Calculated properties

Crystal, Functional, Remark, "Surface-diffusion hop rate per path, second-lowest-barrier direction, 25 °C [s⁻¹]", "Surface-diffusion hop rate per path, second-lowest-barrier direction, 100 °C [s⁻¹]", "Surface-diffusion hop rate per path, second-lowest-barrier direction, 250 °C [s⁻¹]", "Surface-diffusion hop rate per path, second-lowest-barrier direction, 400 °C [s⁻¹]"
"H (isolated adatom) on TaN (cubic phase, bare (100) surface, distorted)", transition-state theory on r2SCAN+rVV10 with rev-vdW-DF2's prefactor, "this method missed its lab check on barriers; the program warned about an electronic state; the slab's magnetism may be an artefact; a soft, vacancy-free slab, unlike the real crystal", 3.9, 1300, 940000, 3.7e+07